AM05 run on orthorhombic Mn5Si (#65), at 2 gigapascals finished: magnetic moment = 0.5 Bohr magnetons per atom
LDA run on Sr3CeHg4 (Im-3m) finished: magnetic moment = 0.1 Bohr magnetons per atom
PBEsol+SOC run on cubic CoFeGaV (#216), +0.8% (001) biaxial strain finished: magnetic moment = 0.2 Bohr magnetons per atom
r2SCAN run on rhombohedral CoF6Sr (#166), uniaxially strained by +2.25% along [1-100], zero transverse strain finished: magnetic moment = 0.6 Bohr magnetons per atom
HSE06 run on monoclinic B2Fe2Ni (#10) finished: magnetic moment = 1.2 Bohr magnetons per atom
PBEsol run on FeIr4Ge3 (P4/mmm) finished: magnetic moment = 0.4 Bohr magnetons per atom
rVV10 run on monoclinic SeTeV (#10) finished: magnetic moment = 0.3 Bohr magnetons per atom
r2SCAN run on tetragonal HfMn3Nb2 (#123) finished: magnetic moment = 0.1 Bohr magnetons per atom
PBEsol+D3(BJ) run on α-O (#12), at 3 gigapascals finished: magnetic moment = 1.0 Bohr magnetons per atom
vdW-DF-cx run on rhombohedral CuF6Pt (#148) finished: magnetic moment = 0.1 Bohr magnetons per atom
PBEsol run on RuCoPbO6 (P312), at 4 GPa finished: magnetic moment = 0.1 Bohr magnetons per atom
rMS-RPBEl run on tetragonal Ca2O4V (#139) finished: magnetic moment = 0.1 Bohr magnetons per atom
r2SCAN run on cubic Ca2FeO6W (#225) finished: magnetic moment = 0.4 Bohr magnetons per atom
rVV10 run on trigonal S5TeV2Zr (#156), with the lattice vectors of V2MoS5Te finished: magnetic moment = 0.2 Bohr magnetons per atom
optB88-vdW+SOC run on YCr2Ga2C (P4/mmm) finished: magnetic moment = 0.4 Bohr magnetons per atom
LDA run on YCo2Ag (P4/mmm), on the lattice of ScCo2Ag finished: magnetic moment = 0.4 Bohr magnetons per atom
r²SCAN0 run on orthorhombic MnO (#36), under biaxial strain of -3% in the (001) plane, other dimensions fixed finished: magnetic moment = 0.0 Bohr magnetons per atom
r2SCAN run on orthorhombic FeGe2RuSr (#22) finished: magnetic moment = 0.5 Bohr magnetons per atom
r²SCAN+rVV10 run on Zr3MnO (Pm-3m) finished: magnetic moment = 0.6 Bohr magnetons per atom
PBEsol run on trigonal CoNi4Pd (#156), +2.4% [11-20] uniaxial strain finished: magnetic moment = 0.8 Bohr magnetons per atom
r2SCAN run on monoclinic FeRbSe2 (#15), under biaxial strain of +1.6% in the (010) plane, other dimensions fixed finished: magnetic moment = 0.0 Bohr magnetons per atom
LDA+U run on tetragonal EuIO4Sc2 (#123) finished: magnetic moment = 0.8 Bohr magnetons per atom
PBEsol run on orthorhombic IrMnNiPt (#47), with the lattice vectors of VNiIrPt finished: magnetic moment = 0.9 Bohr magnetons per atom
HSE06 run on T′-La4Ni3O8 finished: magnetic moment = 0.1 Bohr magnetons per atom